{"compound": "zinc-blende GaAs", "space_group": "F-43m", "system": "Ga on As's site, charge -1, spin 1/2, about C3v symmetry, nucleus: As with 4 Ga at 2.45 Å, 7.96 Å from the atom with the most spin, mean of 3 alike", "method": "HSE06", "remark": "rough, as it's sensitive to the k-mesh", "eQV_zz/h at the ⁷⁵As nucleus [MHz]": -6.18, "η": 0.46}